Within r²SCAN ΔSCF on r²SCAN+rVV10 geometries, a surface O atom (bonded to In, and to Mo of the adsorbate; 1.0 Å above the adsorbate-free surface's top heavy atom) beside reacted MoO2Cl2 (split into ClMoO2 (on In and O) and Cl (on In)) on C-type (bixbyite) In$_2$O$_3$(111) without adsorbates (coverage 0.56 per nm²) (remark: its lab check passed, but had no case like this; other products may be lower) is found to have an O 1s core-electron binding energy (CEBE) from the adsorbate-free substrate's vacuum level on a scale anchored to one measured line of 536.49 eV, an O 1s BE shift from the substrate signal of 1.55 eV, an O 1s initial-state shift vs. the substrate line of 1.27 eV and a final-state contribution to the O 1s core-level shift relative to the substrate peak of 0.28 eV.
Within DFT-HSE06, an O vacancy with added 2 H near the interface of orthorhombic Hf0.5Zr0.5O2(100) on amorphous SiO2 (0.7 Å into the orthorhombic Hf0.5Zr0.5O2 from interface 1) (remark: one site in one model; this method missed its lab check) is found to have an isotropic Zr-91 hyperfine coupling constant of the atom with the largest spin density, charge state +1 of 102.0 MHz.
Within r²SCAN+rVV10//rev-vdW-DF2, the reaction Mo(Cp)* + H* → Mo* + CpH* on Mo(321) (remark: the same calculation in rev-vdW-DF2 missed its lab check; the saddle is only one stage's, and another may be higher; DFT didn't follow the whole path) is found to have an E$_{act}$ vs. separately adsorbed reactants of 1.88 eV.
Within LAK on r²SCAN geometries, an In atom (neighbours O at 2.04, 2.05, 2.10 and 2.28 Å; nearest metal Ga at 3.07 Å; 2.33 Å from the defect) at an O vacancy holding one H (charge 0; as H on metal; the missing O was bonded to 3 In and 1 Ga; nearest metals In at 1.6 Å, Ga at 2.2 Å, In at 2.3 Å, In at 3.3 Å and Ga at 3.6 Å) in amorphous ternary oxide containing indium and gallium in a mole ratio of 1 to 1 (remark: a learned potential made the glass; this form is never the stable one in HSE06) is found to have a s-projected atomic spin population (PAW sphere) of 0.023 electrons, a p-orbital spin population in the atom's PAW sphere of 0.034 electrons and a d-projected spin population within the atomic PAW sphere of 0.013 electrons.